Simulation summary

- gaseous LaOBr, name: bromooxolanthanum: r2SCAN-D4//ωB97X-D3(BJ) (remark: not checked against measurements) vertical IP 8.70 eV, AIE 8.85 eV, electron affinity (vertical) 0.99 eV, adiabatic electron affinity 1.03 eV, vertical electron detachment energy of the anion 1.10 eV
- gaseous SnMe3, name: trimethyltin: B2GP-PLYP-D3(BJ)//ωB97X-D3(BJ) (remark: not checked against measurements) vertical IP 7.17 eV, AIE 6.29 eV, electron affinity (vertical) 0.90 eV, adiabatic electron affinity 1.56 eV, vertical electron detachment energy of the anion 1.96 eV
- gaseous SbClBr, name: bromochloroantimony: CCSD(T)//ωB97X-D3(BJ) (remark: not checked against measurements) vertical IP 8.21 eV, AIE 8.17 eV, electron affinity (vertical) 1.71 eV
- gaseous SiFBr3, name: tribromofluorosilane: r2SCAN-D4//ωB97X-D3(BJ) (remark: this method's mean absolute error is over its lab check's limit) vertical IP 10.36 eV
- gaseous InMe2(acac), name: (acetylacetonato)dimethylindium: ωB97M-V//ωB97X-D3(BJ) (remark: not checked against measurements) vertical IP 8.40 eV, AIE 7.88 eV, adiabatic electron affinity 0.18 eV, vertical electron detachment energy of the anion 0.58 eV
- gaseous Ru(CO)3(N2), name: tricarbonyl(dinitrogen)ruthenium: PBE0-D3(BJ)//ωB97X-D3(BJ) (remark: not checked against measurements) vertical IP 8.08 eV, AIE 7.36 eV, electron affinity (vertical) 1.23 eV, adiabatic electron affinity 1.63 eV, vertical electron detachment energy of the anion 2.10 eV
- gaseous Te(SMe)2, name: bis(methanethiolato)tellurium: PBE0-D3(BJ)//ωB97X-D3(BJ) (remark: not checked against measurements) vertical IP 8.11 eV, AIE 7.76 eV, adiabatic electron affinity 1.10 eV, vertical electron detachment energy of the anion 2.24 eV
- gaseous RhCp(SMe2), name: (cyclopentadienyl)(dimethyl sulfide)rhodium: PBE0-D3(BJ)//ωB97X-D3(BJ) (remark: not checked against measurements; a ground state's spin is unsure) vertical IP 6.01 eV, AIE 5.75 eV, electron affinity (vertical) 0.19 eV, adiabatic electron affinity 0.63 eV